Simulation summary

BaSr2CaTe4 [P2/m] was studied in DFT (r2SCAN), where its computed Eg^dir equals 2.025 eV.
NaPb2F5 [I4/mmm] was studied in r²SCAN+rVV10, where its computed Eg^dir equals 4.527 eV.